{"formula": "CoAgCu4", "sg": "P4mm", "case": "(110) face, thickness t = 3.7 Å", "xc": "HISS", "work function Φ [eV]": 4.54}